DFT results

When Ti₂Fe₂O₇ [C2/m] is calculated with r2SCAN+U, the volume is 10.5 Å³ per atom.
When NaMgAlIrO6 [R3] is calculated with HSE, the calculated least direct gap is 1.95 eV.